Calculations on intermetallic HfTaOs4Al2 (P4/mmm) with r²SCAN yield a bulk modulus K of 262 GPa.
Calculations on Ge2SbSn (P-3m1) with r2SCAN+rVV10 yield a volume of 26 Å³ per atom.